Compound  Symmetry  Functional  Remark  Relative energy vs. the P3m1 polymorph [meV atom⁻¹]
4H-SiC  -  r2SCAN meta-GGA  -  0.03
Cd2SeTe  R3m  DFT-LDA  doubtful: it includes the strain energy of another functional's geometry  -3.03
CuPt-ordered GaInSb2  R3m  MACE-MPA-0 (machine-learned potential)  -  -1.64
4H-ZnS  -  DFT (PBEsol)  -  0.32
Zn2SSe  P-4m2  PET-OMAD-S (machine-learned potential)  -  -5.40
zincblende SiGe  -  DFT (PBEsol)  -  0.95
Ga2AsBi  P-4m2  DFT (PBE)  doubtful: it includes the strain energy of another functional's geometry  -20.96
NbTi  Cmmm  TPSS  doubtful: it includes the strain energy of another functional's geometry  -119.1